| Formula | Space group | Functional | Remark | E_mix (ref. MnAl₃ and MnGa₃, both I4/mmm) [meV atom⁻¹] |
|---|---|---|---|---|
| ordered MnAl₁.₅Ga₁.₅ | C222 | HISS | doubtful | -2.982 |